First-principles data

gas-phase ligand exchange between HfCl₄ and Al(CH₃)₃ to form Hf(CH₃)Cl₃ and Al(CH₃)₂Cl by ωB97X-D3(BJ) => 298 K reaction entropy at 1 bar 20.8 J/(mol K), ZPE contribution to the enthalpy of reaction -0.6 kJ mol⁻¹
neutral Ne atom interacting with a neutral Co atom in vacuum, lowest state found, head-on (180° c.m. scattering), c.m. energies by scalar-relativistic LDA (remark: not checked against measurements) => r_min(E = 1 eV) 1.720 angstrom, r_min(E = 3 eV) 1.491 angstrom, r_min(E = 10 eV) 1.265 angstrom, r_min(E = 30 eV) 1.055 angstrom, r_min(E = 100 eV) 0.811 angstrom, r_min(E = 300 eV) 0.591 angstrom
cubic Ir (iridium) (space group No. 225), [112̄] shear on (111) at fixed hydrostatic p = 4 GPa, other σij relaxed, σ and ε taken with respect to the unsheared state at p by RPBE => true shear stress τ at γ = 1.4% 2.71 GPa, true shear stress τ at γ = 3.5% 6.62 GPa, true shear stress τ at γ = 7% 12.3 GPa, true shear stress τ at γ = 10.5% 16.6 GPa
interstitial oxygen near the interfaces of a HfO₂/SiO₂ bilayer dielectric on Si(110), 0.7 Å into the amorphous SiO2 from interface 3, the second interface of SiO2 with HfO2, bonded to 1 Hf + 1 O at charge 0, bonded to 3 Hf at charge -2, Fermi level at the VBM of Si, against O2 molecules by hybrid DFT (HSE06) (remark: one site in one model; the defect moves or rebonds away from this site; its depth differs with its charge; not checked against measurements) => formation energy for a defect charge of -2 -0.66 eV